{"compound": "rhombohedral Al4C3", "space_group": "R-3m, #166", "system": "under uniaxial strain of -1% in the [1-100] direction", "method": "DFT (PBEsol)", "softest optical mode frequency at q = 0 (negative if unstable) [cm-1]": 166.3, "average κ_L at 300 K [W/(m·K)]": 26.46, "κ_L (⊥ c, 300 K) [W/(m·K)]": 27.70, "lattice thermal conductivity κ_L along c at 300 K [W/(m·K)]": 23.99, "Tr(κ_L)/3 at 300 K with zero isotopic mass variance [W/(m·K)]": 26.51}
{"compound": "Pb2HfOS3", "space_group": "Immm, #71", "method": "MS1", "heat of formation [eV/atom]": -1.26}